DFT results

PBEsol ΔSCF on r2SCAN+rVV10 geometries run on bare (110)-oriented tungsten surface, surface W atom (bonded to H and 10 W; level with the adsorbate-free surface's top heavy atom; one of 4 alike) beside the adsorbed product of the step H2 → H* + H* (H2 dissociates at a bond to H), adsorbate coverage of 0.88 per nm² (remark: its lab check passed, but had no case like this; the product may have lower forms) finished: W 4f7/2 core-level binding energy relative to EF (calibrated against one experimental peak) = 31.23 eV, W 4f7/2 chemical shift referenced to the substrate's own W 4f7/2 line = -0.16 eV
transition-state theory on ωB97M-V//r2SCAN+rVV10 run on InP(100)-(2×2), ending in P dimers with one H each, etch step *In + *PH + HF(g) + HF(g) → *In-F + *PH-H + HF(g) (HF splitting its H-F bond over In and PH, with a second HF as the proton's relay), 1.39 nm² cell (remark: not checked against measurements) finished: log10 of the rate constant (s⁻¹) from the adsorbed state at 25 °C = -0.7, log10 of the rate constant (s⁻¹) from the adsorbed state at 250 °C = 4.9, log10 of the rate constant (s⁻¹) from the adsorbed state at 600 °C = 7.9
r2SCAN on r2SCAN+rVV10 geometries run on a-SiO₂ functionalized with OH at 4.1 groups/nm², surface O atom (bonded to Si, and to Si of the adsorbate; 0.4 Å below the adsorbate-free surface's top heavy atom) beside the adsorbed product of the step O-SiMe2(NMe2)* + H2O → O-SiMe2(OH)* + HNMe2 (earlier: SiMe2(NMe2)2 binds at O-H and loses NMe2 as HNMe2), adsorbate coverage of 0.69 per nm² (remark: one small patch, and a learned potential made the glass; the surface is metastable, as it has a lower form; the product may have lower forms) finished: ground-state q_Bader(O) = -1.63 e, Bader charge on core-ionised O, counting the hole's positive charge = -0.90 e
rev-vdW-DF2 run on TaSi₂ (P6₄22), (112̄1) surface, outer planes as cut: Si/TaSi/TaSi2/TaSi at depths of 0.0/0.1/0.4/0.8 Å (remark: not checked against measurements) finished: vacuum work function = 4.6 eV [expt.: TaSi2 (P6222): work function = 4.71 eV (298 K)]
HSE06 hybrid DFT run on an O vacancy with added NH near the interface of amorphous HfO2 on amorphous In3GaZn2O8, 0.5 Å into the amorphous In3GaZn2O8 from interface 1 (remark: one site in one model; the passivant doesn't stay bonded at the defect; not checked against measurements) finished: BE relative to a free NH radical (positive = bound), charge state +1 initial and final = 3.78 eV
HSE06 on r2SCAN geometries run on amorphous ternary oxide containing gallium and zinc in a mole ratio of 2 to 1, O atom (bonded to 2 Ga and 1 Zn; 2.92 Å from the defect) at an O vacancy holding two H (charge 0; as two H on metals; the missing O was bonded to 3 Ga; nearest metals Ga at 1.9 Å, Ga at 2.0 Å, Ga at 2.4 Å, Ga at 3.3 Å and Ga at 3.4 Å) (remark: such values missed their lab check; a learned potential made the glass) finished: C_Q(¹⁷O) = 5.59 MHz
harmonic transition-state theory on rev-vdW-DF2 run on CH₂CNHC* → CH₂CNC* + H* on Ni(111) (remark: this method missed its lab check on barriers) finished: log10(kf/s⁻¹) at 200 °C = 2.4, log10(kf/s⁻¹) at 300 °C = 4.3, log10(kf/s⁻¹) at 400 °C = 5.6, log10 of the reverse reaction rate per site in s⁻¹ at unit coverages and 300 °C = 2.4
r2SCAN+rVV10 run on (Zn, Mo)-codoped w-GaN with Zn on 12.5% and Mo on 4.17% of cation sites, zero stress, one Ga₄₀Zn₆Mo₂N₄₈ special quasirandom structure (SQS) finished: average Bader charge of Ga = 1.66 e, average Bader charge of Zn = 1.12 e, average Bader charge of Mo = 2.25 e, average Bader charge of N = -1.62 e
B2GP-PLYP-D3(BJ)//ωB97X-D3(BJ) run on dissociative electron ionisation of an isolated GaFCl₂ molecule giving neutral GaCl₂, F⁺ and 2 outgoing electrons (remark: not checked against measurements) finished: thermodynamic threshold (T = 0 K) = 22.54 eV
HSE06 on r2SCAN+rVV10 geometries run on V_O at the 180° (110) DW in polar o-phase HfO₂ (Pca2_1), with the tetragonal pattern reversed and the polar layers in register, charge +2, defect at (0.25, 0.75, 0.25) of the non-polar parent's cell, 3-fold O site, one defect per 73 Å² of wall, wall moving with oxygen crossing the cation plane (remark: not checked against measurements; depends on the cell's width) finished: pristine-wall migration barrier for the same area of wall = 0.308 eV
RPBE run on Ru (P63/mmc), under a constant hydrostatic tension of 2 GPa, in tension along [0001], other stresses relaxed, stress and strain counted from the hydrostatic state finished: true axial stress σt under 1% tensile strain = 5.00 GPa, true axial stress σt under 2.5% tensile strain = 12.0 GPa, true axial stress σt under 5% tensile strain = 22.3 GPa
r2SCAN+rVV10 with HSE06 band edges + a hydrogenic model with r2SCAN's band mass run on α-GeTe, substitutional lanthanum impurity at the germanium site (remark: spin-orbit coupling matters here, and is left out; less sure for a partly filled d or f shell; this method missed its lab check) finished: trap level Et − Ev (+/0) = 0.72 eV, donor ionization energy (+/0) = 0.00 eV
PBEsol + Boltzmann transport with electron-phonon scattering run on SrGa₂ (P6/mmm) (remark: the same calculation in r2SCAN missed its lab check on Hall coefficients for a constant mean free path; so anisotropic that a polycrystal's value can lie far from the mean) finished: ordinary RH at 295 K (H ∥ a, low-field limit, negative if electron-like) = -5.83 ×10⁻¹⁰ m³/C, ordinary weak-field Hall coefficient at 295 K with the field along the c axis (negative for electron-like carriers) = 10.6 ×10⁻¹⁰ m³/C, ordinary Hall effect (OHE) coefficient averaged over orientations at 295 K (weak field, negative for electrons) = -0.357 ×10⁻¹⁰ m³/C
DFT (PBEsol) run on alpha-Ga₂O₃ (R3̄c), substitutional silicon impurity at the gallium site, charge state +1 finished: Si self-force constant along the softest principal axis = 21.5 eV/Å², middle eigenvalue of the on-site force-constant matrix of Si = 24.3 eV/Å², on-site IFC of Si (stiffest axis) = 24.3 eV/Å²
RPBE-D3//r2SCAN+rVV10 run on CoCp2 adsorbed on Si(111), with one H on each top Si atom, adsorbed as the whole molecule, 0.87 per square nanometre (remark: not checked against measurements; the gap nearly closes, so it's sensitive to the cell and method) finished: adsorption energy E_ads (negative = exothermic) = -0.46 eV
detailed balance with unit sticking on RPBE//rev-vdW-DF2 run on chd adsorbed on Al-terminated RuAl(100), chd: 1,3-cyclohexadiene (remark: the same calculation in rev-vdW-DF2 missed its lab check on binding energies) finished: log10 k_des (s⁻¹) at 200 °C = 10.9, log10 k_des (s⁻¹) at 300 °C = 12.2, log10 k_des (s⁻¹) at 400 °C = 13.0
DD-RSH-CAM + a hydrogenic model with r2SCAN's band mass run on zinc-blende GaAs, substitutional beryllium impurity at the gallium site (remark: spin-orbit coupling matters here, and is left out; this method missed its lab check) finished: acceptor ionization energy (0/-) = 0.03 eV, trap depth Ec − Et (0/-) = 1.54 eV [expt.: GaAs (F-43m): defect level above the valence band = 29 meV (for Be, shallow acceptor); GaAs (zincblende, F-43m): defect level above the valence band = 0.03 eV (for Be, acceptor)]
DFT (PBEsol) run on wurtzite AlN with Lu on 16.7% of the cation sites, (0001) film at -2% biaxial strain, one quasi-random Al40Lu8N48 cell, single domain (remark: not checked against measurements) finished: piezoelectric stress constant e33 = 1.41 C/m², piezoelectric stress constant e31 = -0.76 C/m², piezoelectric stress constant e15 = -0.49 C/m², e31,f = -1.32 C/m²
r2SCAN-D4//ωB97X-D3(BJ) run on the gas-phase dissociative ionization e⁻ + IrClBr → IrBr⁺ + Cl + 2 e⁻ (remark: not checked against measurements) finished: thermodynamic threshold (T = 0 K) = 12.95 eV
PBE0-D3(BJ) run on gas-phase reaction GaH2(vinyl) → GaH2 + vinyl finished: r(Ga-C), leaving ligand, reactant geometry = 1.938 Å, sum of Wiberg-Mayer bond orders to the leaving ligand = 0.92, relaxed force constant of the breaking bond = 255 N/m, sum of Bader atomic charges over the leaving ligand in the reactant = -0.43 e, unrelaxed electronic dissociation energy = 380 kJ/mol
HSE06 hybrid DFT run on wurtzite GaN (P63mc), Ge on Ga's site next to interstitial H, net spin 1 μB at charge +1 and 0 μB at charge 0, in a metastable form at charge 0 (remark: one charge is never the lowest (negative U); the pair isn't bound at some charges; such values missed their lab check) finished: reorganisation energy λ for q = +1, starting at the q = 0 equilibrium geometry = 0.84 eV, electron–phonon coupling strength (Huang–Rhys factor) in charge state +1, from the geometry of charge state 0 = 22, ħΩ (charge +1, +1/0 configuration coordinate) = 34 meV, reorganisation energy λ for q = 0, starting at the q = +1 equilibrium geometry = 0.82 eV, electron–phonon coupling strength (Huang–Rhys factor) in charge state 0, from the geometry of charge state +1 = 21, ħΩ (charge 0, +1/0 configuration coordinate) = 35 meV
B3LYP-D4/C-PCM with 12 explicit outer waters run on [Ta(C₃H₂O₄)(C₃H₃O₄)(OH)₂(H₂O)]⁰(aq), octahedral, singlet, ligand bound by 3 carboxyl O, protonated at carboxyl O; ligand, in any protonation state: malonate finished: avg. d(Ta–O_carboxyl) = 2.030 Å, average Ta–OH bond length = 1.873 Å, average Ta–OH₂ bond length = 2.224 Å, total number of HBs donated to the outer solvating waters = 4, count of accepted hydrogen bonds from outer-sphere water = 7
ωB97M-V//PBE0-D3(BJ) run on the gas-phase reaction Ti(NMe2)3(Me-amd) → Ti(NMe2)3 + Me-amd, Me-amd: N,N'-dimethylacetamidinato (remark: not checked against measurements; unsure, as CCSD(T) disagrees) finished: bond strength as the dissociation enthalpy at T = 298 K = 363.2 kJ/mol, ΔG_rxn at 298 K and 1 bar = 304 kJ/mol, ΔG_rxn at 500 K and 1 bar = 263 kJ/mol, ΔG_rxn at 700 K and 1 bar = 221 kJ/mol
B3LYP-D4/C-PCM with no outer waters run on C₂H₄O₃ (solvent: water), singlet, protonated at alcohol O and carboxyl O; ligand, in any protonation state: glycolate finished: d(O–H) of the most positively charged hydrogen = 0.982 Å, zero-point energy = 174.5 kJ/mol